Simulation summary

formula & symmetry & system & functional & remark & result \\
\hline
monoclinic zirconium oxide & - & defect pair of tantalum substituting for zirconium and hydrogen in an interstitial position, charge +1, spin 1/2, about C1 symmetry, nucleus: Zr with 7 O at 2.05 to 2.25 Å, 3.4 Å from the atom with the most spin & DFT-HSE06 & this charge is never the stable one & net unpaired spin inside the atomic Voronoi polyhedron 0.015 electrons; s-projected spin magnetization within the atom's PAW sphere 0.003 electrons; d-orbital spin population in the atom's PAW sphere 0.011 electrons \\
NbAl$_{3}$ (niobium trialuminide) & I4/mmm, tetragonal & bound P–vacancy pair, with the vacancy on the Nb site, & PBEsol on rescaled r2SCAN geometries & not checked against measurements & log10 of the vacancy concentration per host atom required to trap 50% of the P at 100 °C -50.7; log10 of the vacancy concentration per host atom required to trap 50% of the P at 400 °C -28.3; log10 of the vacancy concentration per host atom required to trap 50% of the P at 800 °C -17.8 \\
bixbyite-structured Y$_{2}$O$_{3}$ (111) surface without adsorbates & - & etch step Cl2(g) → Cl (on 1 O) + Cl (on 3 Y) (Cl2 breaking its Cl-Cl bond), 1.94 nm² surface cell & RPBE//r2SCAN+rVV10 & not checked against measurements & E$_{product}$,min − E$_{reactants}$ for the same dissociation, product bonding not necessarily as written -1.77 eV \\
silicon-I & - & defect pair of substitutional bismuth and the silicon self-interstitial, spin state with total moment 1 μB for defect charge +2 and 0 μB for defect charge +1, metastable form of the defect at charge +2 & HSE06 + one-dimensional multiphonon theory & one charge is never the lowest (negative U); the pair isn't bound at some charges; one vibration describes it poorly; such values missed their lab check badly, and real capture can be far faster & direct MPE hole capture cross section at room temperature (initial charge +1) 6.7e-17 cm²; direct MPE hole capture cross section at 150 K (initial charge +1) 6.1e-18 cm²; direct MPE hole capture cross section at 450 K (initial charge +1) 1.5e-16 cm²; hole trapping coefficient at room temperature via direct multiphonon emission, trap charge state +1 prior to capture 1e-09 cm³/s; E$_{a}$ of the hole-capture cross-section σ$_{p}$(T) around 300 K (initial charge state q = +1) 0.06 eV \\
clean, distorted cubic TaN(100) surface & - & surface N atom (bonded to 4 Ta, and to Al of the adsorbate; 0.3 Å above the adsorbate-free surface's top heavy atom) beside intact adsorbed AlMe2(OiPr), adsorption density 0.65 nm⁻² & r2SCAN ΔSCF on r2SCAN+rVV10 geometries & its lab check passed, but had no case like this; the thin slab distorts; the surface is metastable, as it has a lower form; the slab is probably too thin, so it may be 0.4 eV off & N 1s binding energy (referenced to the Fermi level, calibrated to one measured line) 397.71 eV; N 1s chemical shift referenced to the substrate's own N 1s line -0.72 eV; ΔBE_initial(N 1s) vs. substrate peak -0.93 eV; core-hole screening contribution to the N 1s BE shift relative to the substrate signal 0.21 eV \\
SiBr$_{3}$N(CH$_{3}$)$_{2}$(ads) → SiBr$_{2}$N(CH$_{3}$)$_{2}$(ads) + Br(ads) on HfSi(210) (Si termination, b < c < a setting) & - & - & harmonic transition-state theory on optB88-vdW//rev-vdW-DF2 & the same calculation in rev-vdW-DF2 missed its lab check on barriers; a bond is so stretched that an adsorbate may be little more than its pieces; the saddle is mainly another motion than the bond's breaking & log10 of the reverse rate constant in s⁻¹ at 300 °C, per site at unit coverages -5.5 \\
HfZrO$_{4}$ (HZO) & Pc, monoclinic & defect pair of aluminum substituting for hafnium and tungsten substituting for hafnium, polar o-phase, (001) planes stacked Hf/Zr/Hf/Zr, q = +1 & DFT-r2SCAN & such values missed their lab check, which had only other elements & initial-state Zr 3d core-level binding energy shift relative to the pristine crystal for an atom 4.5 Å from the defect center 0.01 eV; initial-state Zr 3d core-level binding energy shift relative to the pristine crystal for an atom 5.0 Å from the defect center 0.35 eV \\
zinc-blende SiGe & F-43m & Co on Si's site, an ordered alloy, charge -1, spin 1, about Cs symmetry, nucleus: Ge with 3 Si at 2.39 to 2.41 Å and 1 Co at 2.41 Å, 2.41 Å from the atom with the most spin & r2SCAN on HSE06 geometries & rough, as it's sensitive to the k-mesh; the isotropic part lacks core polarization & isotropic ⁷³Ge hyperfine constant 12.1 MHz; anisotropic ⁷³Ge hyperfine coupling constant b (A∥ = a + 2b) 3.71 MHz \\
a-In–Ga–Zn–O with cation ratio In:Ga:Zn = 1:3:6 & - & 15 O atoms (those within 4 Å of the defect) at an O vacancy holding one H (charge -1; as H on metal; the missing O was bonded to 1 Ga and 3 Zn; nearest metals Zn at 1.5 Å, Ga at 1.7 Å, Zn at 2.0 Å, Zn at 2.3 Å and Ga at 3.5 Å) & DFT-r2SCAN & not checked against measurements; a learned potential made the glass; metals trap two of the electrons, and in HSE06 such forms are almost never as stable as charge +1; without the cell's charged background, about 0.2 eV higher per unit of positive charge & average initial-state O 1s core-level binding energy shift relative to the same atoms in the defect-free structure -0.18 eV \\
α-cristobalite SiO2(101) with 4.9 single silanols per nm² & - & band of the O-H stretch of OH bonded to Si (one mode per cell) at the reacting site before the step Zn-O-H* + HfCl4 → Zn-O-HfCl3* + HCl (earlier: ZnMe2 binds at O-H and loses Me as CH4, then H2O replaces the grafted group's Me with OH, releasing CH4), 1.6 nm² cell & rev-vdW-DF2 & not checked against measurements & surface-normal component of the infrared intensity per cell 4.6 km/mol \\
SiGe (F-43m) with Mg on 3.12% of the Ge sites (7.3×10²⁰ cm⁻³) & - & ordered alloy, periodic array of neutral dopants, at the undoped r2SCAN lattice, no spin-orbit coupling & LAK on r2SCAN geometries & not checked against measurements; its carriers are neither clearly free nor bound & magnetic moment per dopant atom 1.54 μB; magnetic moment of the magnesium atom 0.05 μB; magnetic moment on the ligands of Mg 0.31 μB \\
bare Ag(111) surface & - & ordered monolayer of the phosphonic acid C12H24F3O3P (R-PO(OH)2 → RPO3H* + ½ H2, R = 12,12,12-trifluorododecyl), grafting density 3.47 molecules/nm², 1 per simulation cell & rev-vdW-DF2 & this kind of calculation missed its lab check & height of the monolayer's topmost atom above that of the uncoated surface, excluding hydrogen atoms 13.9 Å \\
m-hafnium dioxide & - & defect pair of silicon substituting for hafnium and copper in an interstitial position, charge 0, spin 1/2, about C1 symmetry, nucleus: O with 1 Cu at 2.02 Å and 3 Hf at 2.13 to 2.22 Å, 2.02 Å from the atom with the most spin & r2SCAN on HSE06 geometries & - & ¹⁷O quadrupole coupling constant -1.38 MHz; net unpaired spin inside the atomic Voronoi polyhedron 0.056 electrons \\
non-crystalline In-Zn oxide of metal composition In:Zn = 1:3 & - & O atom (neighbours Zn at 2.01 Å (which has 4 O), Zn at 2.02 Å (4 O), In at 2.17 Å (5 O), In at 2.36 Å (5 O); 2.58 Å from the defect) at an O vacancy (charge +2; the missing O was bonded to 2 In and 2 Zn; nearest metals In at 2.4 Å, In at 2.5 Å, Zn at 2.5 Å, Zn at 2.9 Å and Zn at 2.9 Å) & r2SCAN with half a core hole & such values missed their lab check; a learned potential made the glass & O K-edge absorption onset shift relative to the same atom without the defect -0.32 eV; E$_{centroid}$(with defect) − E$_{centroid}$(without defect) for the same atom's O K-edge absorption -0.28 eV \\
a-In–Ga–Zn–O with cation ratio In:Ga:Zn = 5:1:3 & - & O atom (neighbours Ga at 1.79 Å (which has 4 O), Zn at 1.94 Å (4 O), In at 2.23 Å (4 O); 3.48 Å from the defect) at an O vacancy holding one H (charge -1; as H on metal; the missing O was bonded to 2 In, 1 Ga and 1 Zn; nearest metals Ga at 1.8 Å, In at 2.1 Å, In at 2.2 Å, Zn at 2.2 Å and In at 3.5 Å) & DFT-r2SCAN & such values missed their lab check; a learned potential made the glass; it may ionize in a larger cell; metals trap two of the electrons, and in HSE06 such forms are almost never as stable as charge +1 & NQCC C_Q for ¹⁷O 4.71 MHz; quadrupolar asymmetry parameter η$_{Q}$ 0.70 \\
bixbyite indium sesquioxide & - & nitrogen substituting for oxygen, total magnetic moment 1 μB for q = +2 and 0 μB for q = +1 & DFT-r2SCAN & one charge is never the lowest (negative U); such barriers missed their lab check, and real ones can be far lower & classical electron capture barrier at charge +2 from the configuration coordinate diagram 0.01 eV; Marcus barrier height for electron trapping at the defect with charge +2 0.01 eV \\